Calculated properties

* Fe2HgCd (Fm-3m): AM05 (remark: not the ground state) magnetic moment 0.00 μB/atom
* La4Ti2VO12 (P-1, No. 2): PBE+U mean atomic volume 12.5 Å3/atom
* ordered GaAs0.75Sb0.25 (Cm, No. 8), (001) biaxial strain, ε = +1.5%: rev-vdW-DF2 calculated band gap Eg 0.00 eV [measured: GaAs0.75Sb0.25 (alloy, F-43m): band gap 1.08 eV (film, 300 K, photoemission)]
* CoAg2Cu (Ama2, No. 40), uniaxial strain ∥ [010]: -1%: EAM (force field) mean atomic volume 14.5 Å3/atom